Simulation summary

At the r²SCAN+rVV10 level, Ag2CdGeTe4 (space group No. 82) shows a shear elastic modulus of 14 GPa and an E-modulus of 37 GPa.

According to r²SCAN, YMn3Co2 (space group No. 65) has a shear elastic modulus of 60 GPa and an E-modulus of 150 GPa.

According to r²SCAN, Mn2Be (space group I4/mcm) has a shear elastic modulus of 98 GPa and an E-modulus of 217 GPa.

According to r²SCAN+U, Li4SrLa15Co4O32 (space group No. 5) has a shear elastic modulus of 81 GPa and an E-modulus of 204 GPa.

At the r²SCAN+rVV10 level, CrPoAt (space group No. 11) shows a shear elastic modulus of 13 GPa and an E-modulus of 33 GPa.

According to r²SCAN, Nb5N6 (space group No. 193) has a shear elastic modulus of 165.4 GPa and an E-modulus of 416 GPa.

At the r²SCAN level, Mn3CoNi4 (space group No. 12) shows a shear elastic modulus of 61 GPa and an E-modulus of 161 GPa.

According to r²SCAN+U, Mn3Si2O10 (space group No. 58) has a shear elastic modulus of 163 GPa and an E-modulus of 409 GPa.

At the r²SCAN level, Ni2CoS6 (space group No. 147) shows a shear elastic modulus of 73 GPa and an E-modulus of 175 GPa.

At the r²SCAN+rVV10 level, Ru2SeS3 (space group No. 148) shows a shear elastic modulus of 122 GPa and an E-modulus of 298 GPa.

At the r²SCAN level, Mg8VO9 (space group No. 162) shows a shear elastic modulus of 131 GPa and an E-modulus of 313 GPa.

According to r²SCAN+U, Li9Fe6V(PO4)8 (space group Pm) has a shear elastic modulus of 52 GPa and an E-modulus of 131 GPa.

According to r²SCAN+U, FeRhO3 (space group No. 148) has a shear elastic modulus of 79 GPa and an E-modulus of 213 GPa.

According to GGA-PBEsol, CoMo3S4 (space group P-1) has a shear elastic modulus of 58 GPa and an E-modulus of 150 GPa.

According to r²SCAN+U, Cr2(OH)3Cl3 (space group No. 8) has a shear elastic modulus of 11 GPa and an E-modulus of 30 GPa.

According to r²SCAN+U, La2FeVO6 (space group No. 14) has a shear elastic modulus of 82 GPa and an E-modulus of 213 GPa.

At the r²SCAN+rVV10 level, rock-salt CsH (space group Fm-3m) shows a shear elastic modulus of 7 GPa and an E-modulus of 17 GPa.

According to r²SCAN+rVV10, Fr2Nd2MgCdPo6 (space group No. 38) has a shear elastic modulus of 12 GPa and an E-modulus of 30 GPa.

According to r²SCAN, AlSiO2N (space group No. 9) has a shear elastic modulus of 94 GPa and an E-modulus of 229 GPa.

At the r²SCAN level, Y3ZrP4 (space group No. 166) shows a shear elastic modulus of 72 GPa and an E-modulus of 174 GPa.

At the r²SCAN+rVV10 level, BeAlAsTe (space group No. 31) shows a shear elastic modulus of 44 GPa and an E-modulus of 108 GPa.

According to r²SCAN, Li3NbO4 (space group I-43m) has a shear elastic modulus of 65 GPa and an E-modulus of 161 GPa.

According to r²SCAN+U, CuCrO2 (space group No. 166) has a shear elastic modulus of 57 GPa and an E-modulus of 155 GPa.

At the r²SCAN+U level, Cs4Na2Cu5AlF24 (space group No. 2) shows a shear elastic modulus of 23 GPa and an E-modulus of 60 GPa.

At the r²SCAN level, Fe3Co3Ir2 (space group No. 38) shows a shear elastic modulus of 86 GPa and an E-modulus of 228 GPa.

According to r²SCAN, KSrSb (space group No. 216) has a shear elastic modulus of 12 GPa and an E-modulus of 31 GPa.

At the r²SCAN level, B3C10N3 (space group No. 8) shows a shear elastic modulus of 102 GPa and an E-modulus of 246 GPa.

At the r²SCAN level, distorted inverse spinel LiCuVO4 shows a shear elastic modulus of 52 GPa and an E-modulus of 134 GPa.

At the r²SCAN level, V9Cr3Ni4 (space group P-42m) shows a shear elastic modulus of 108 GPa and an E-modulus of 272 GPa.

According to r²SCAN, Ba3Mn3Hg2As3 (space group P4/nmm) has a shear elastic modulus of 21 GPa and an E-modulus of 53 GPa.

At the r²SCAN+U level, In3MoO6 (space group No. 206) shows a shear elastic modulus of 66 GPa and an E-modulus of 177 GPa.

According to r²SCAN, Zn2AuInO4 (space group R3m) has a shear elastic modulus of 38 GPa and an E-modulus of 105 GPa.